## tetragonal MoTi4C4 (space group I4/m), (001) face, 6.5 Å thick layer
PBEsol+DMFT results
maximum long-time d-shell magnetic moment in the paramagnetic phase: 0.135 Bohr magnetons
maximum instantaneous local moment of a d shell: 1.752 Bohr magnetons
quasiparticle mass enhancement 1/Z: 1.094

## trigonal ordered Hf1.5Ti0.5BiP (space group P3m1), P-site O (next to 3 Hf and 3 Ti), O doping level: 12.5%
PBEsol+DMFT results
maximum long-time d-shell magnetic moment in the paramagnetic phase: 0.143 Bohr magnetons
maximum instantaneous local moment of a d shell: 1.662 Bohr magnetons

## Ti3VC2N2 (space group C2/m), (010) surface, 4.5 Å film
PBEsol+DMFT results
maximum long-time d-shell magnetic moment in the paramagnetic phase: 0.160 Bohr magnetons
maximum instantaneous local moment of a d shell: 1.740 Bohr magnetons
quasiparticle mass enhancement 1/Z: 1.169

## trigonal Al2Ir3Mn (space group P-3m1), (10-10) face, 3.7 Å thick layer
PBEsol+DMFT results
maximum long-time d-shell magnetic moment in the paramagnetic phase: 3.567 Bohr magnetons
maximum instantaneous local moment of a d shell: 3.738 Bohr magnetons

## CsCl-type AlRu
PBEsol+DMFT results
maximum long-time d-shell magnetic moment in the paramagnetic phase: 0.136 Bohr magnetons
maximum instantaneous local moment of a d shell: 1.410 Bohr magnetons

## tetragonal Mo3Ta (space group P4/nmm)
PBEsol+DMFT results
maximum long-time d-shell magnetic moment in the paramagnetic phase: 0.063 Bohr magnetons
maximum instantaneous local moment of a d shell: 1.752 Bohr magnetons

## CaMg2MnSe4 (space group Fmmm)
PBEsol+DMFT results
maximum long-time d-shell magnetic moment in the paramagnetic phase: 4.808 Bohr magnetons
maximum instantaneous local moment of a d shell: 4.827 Bohr magnetons

## LaNb2O6 (space group C2/m), (110) surface, 3.7 Å film
PBEsol+DMFT results
maximum long-time d-shell magnetic moment in the paramagnetic phase: 0.317 Bohr magnetons
maximum instantaneous local moment of a d shell: 1.425 Bohr magnetons

## tetragonal Pd2Sc3 (space group P4/mbm), (100) face, 7.3 Å thick layer
PBEsol+DMFT results
maximum long-time d-shell magnetic moment in the paramagnetic phase: 0.014 Bohr magnetons
maximum instantaneous local moment of a d shell: 0.716 Bohr magnetons
quasiparticle mass enhancement 1/Z: 1.001

## IrNi6Cu3Ag2 (space group Immm)
PBEsol+DMFT results
maximum long-time d-shell magnetic moment in the paramagnetic phase: 0.315 Bohr magnetons
maximum instantaneous local moment of a d shell: 1.024 Bohr magnetons
quasiparticle mass enhancement 1/Z: 1.956

## tetragonal MoVN (space group P4/nmm)
PBEsol+DMFT results
maximum long-time d-shell magnetic moment in the paramagnetic phase: 0.194 Bohr magnetons
maximum instantaneous local moment of a d shell: 1.762 Bohr magnetons
quasiparticle mass enhancement 1/Z: 1.257

## trigonal V2CS2 (space group P-3m1), nanosheet, number of layers: 1
PBEsol+DMFT results
maximum long-time d-shell magnetic moment in the paramagnetic phase: 0.099 Bohr magnetons
maximum instantaneous local moment of a d shell: 1.747 Bohr magnetons
quasiparticle mass enhancement 1/Z: 1.170

## Mn2CoSn (space group F-43m), (110) surface, 4.2 Å film
PBEsol+DMFT results
maximum long-time d-shell magnetic moment in the paramagnetic phase: 3.836 Bohr magnetons
maximum instantaneous local moment of a d shell: 3.932 Bohr magnetons

## Ti3AlC (space group R-3m), Br substituting for C, 1 in 7
PBEsol+DMFT results
maximum long-time d-shell magnetic moment in the paramagnetic phase: 0.196 Bohr magnetons
maximum instantaneous local moment of a d shell: 1.663 Bohr magnetons

## FePtCu (space group Imm2), (100) surface, 4.0 Å film
PBEsol+DMFT results
maximum long-time d-shell magnetic moment in the paramagnetic phase: 2.887 Bohr magnetons
maximum instantaneous local moment of a d shell: 2.991 Bohr magnetons

## monoclinic Cu3CaSi2Ge2O12 (space group C2/m)
PBEsol+DMFT results
maximum long-time d-shell magnetic moment in the paramagnetic phase: 0.865 Bohr magnetons
maximum instantaneous local moment of a d shell: 0.940 Bohr magnetons

## monoclinic Bi2MnMgS4Cl2 (space group C2/m)
PBEsol+DMFT results
remark: not the ground state
maximum long-time d-shell magnetic moment in the paramagnetic phase: 4.801 Bohr magnetons
maximum instantaneous local moment of a d shell: 4.822 Bohr magnetons

## Nb2AlC MAX phase (space group P63/mmc), Br substituting for C, 1 in 8
PBEsol+DMFT results
maximum long-time d-shell magnetic moment in the paramagnetic phase: 0.088 Bohr magnetons
maximum instantaneous local moment of a d shell: 1.723 Bohr magnetons

## Mg5Zn3O8 (space group R-3m), Cu substituting for Mg (site 2 of 3), 6.67% Cu
PBEsol+DMFT results
maximum long-time d-shell magnetic moment in the paramagnetic phase: 0.938 Bohr magnetons
maximum instantaneous local moment of a d shell: 0.970 Bohr magnetons

## thortveitite (Sc2Si2O7) (space group C2/m), Si-site Cu, Cu doping level: 16.7%
PBEsol+DMFT results
maximum long-time d-shell magnetic moment in the paramagnetic phase: 0.499 Bohr magnetons
maximum instantaneous local moment of a d shell: 1.011 Bohr magnetons

## cubic RhRuTi2 (space group Fm-3m), neutral Ru monovacancy, 32 atoms/cell
PBEsol+DMFT results
maximum long-time d-shell magnetic moment in the paramagnetic phase: 0.137 Bohr magnetons
maximum instantaneous local moment of a d shell: 1.584 Bohr magnetons

## MnHfAs2O8 (space group I-4m2), S substituting for O (2-fold site), 1 in 24
PBEsol+DMFT results
remark: not the ground state
maximum long-time d-shell magnetic moment in the paramagnetic phase: 4.876 Bohr magnetons
maximum instantaneous local moment of a d shell: 4.889 Bohr magnetons

## rhombohedral GaFe (space group R-3m), Ga-site Ge (site 1 of 3), 1 in every 13 substituted
PBEsol+DMFT results
maximum long-time d-shell magnetic moment in the paramagnetic phase: 1.475 Bohr magnetons
maximum instantaneous local moment of a d shell: 2.144 Bohr magnetons

## K2NiF4-type VSr2O4, vanadium-site Al, 1 in every 5 substituted
PBEsol+DMFT results
maximum long-time d-shell magnetic moment in the paramagnetic phase: 0.563 Bohr magnetons
maximum instantaneous local moment of a d shell: 1.520 Bohr magnetons